First-principles data

crystal & system & method & remark & spin-up areal resistance [fΩ m²] & specific resistance of the spin-down channel [fΩ m²] \\
\hline
Mn-doped Σ27 (115)[1-10] symmetric tilt grain boundary in fcc Cu & Cu-site substitution, solute areal density 1.0 nm⁻² & r2SCAN + Landauer transport & this method missed its lab check on pure metals' clean boundaries; may depend on the cell's size; what a magnetic solute adds depends strongly on the functional; may not be converged; the boundary changed form in its last relaxation & 0.247 & 0.333 \\